DFT results

[r²SCAN molecular dynamics] MoS2, recoiling Mo atom, 2H polytype, bonded to 6 S, 150-atom cell at 0 K, at r2SCAN+rVV10's lattice, kicked along [-1 0.73 0.27 -0.02], 55° from pointing at a bonded neighbour, on a line that passes 0.8 Å from the Mo atom 3.1 Å ahead: highest kinetic energy reached by any atom except the primary knock-on atom after a recoil of 6.91 eV = 0.5 eV, highest kinetic energy reached by any atom except the primary knock-on atom after a recoil of 11.9 eV = 1.9 eV, highest kinetic energy reached by any atom except the primary knock-on atom after a recoil of 14.3 eV = 2.3 eV, highest kinetic energy reached by any atom except the primary knock-on atom after a recoil of 17.2 eV = 3.5 eV, highest kinetic energy reached by any atom except the primary knock-on atom after a recoil of 20.6 eV = 5.0 eV, highest kinetic energy reached by any atom except the primary knock-on atom after a recoil of 24.8 eV = 6.7 eV